DFT results

With PBEsol, we obtain for K2VCl3F (Immm) (remark: not the ground state; without LO-TO splitting) a highest-frequency Γ mode without LO–TO splitting of 400 cm-1.

Calculations on Ru₂La₂GeSi (P4mm, #99) with HSE06 yield a density of electronic states g(E) within roughly 0.4 eV on either side of the Fermi level of 0.562 states/eV per atom.